Ca2TiReO6 in P21/c / DFT-HSE06 / volume: 11 Å³/atom
Mo<sub>2</sub>O<sub>6</sub>Si in P2<sub>1</sub> / DFT-r2SCAN / volume: 12 Å³/atom
Cd<sub>7</sub>CoCr<sub>22</sub>S<sub>40</sub> in C2 / DFT-r2SCAN / volume: 19 Å³/atom
Yb2MoN4 in Pnma / DFT-r2SCAN / volume: 15 Å³/atom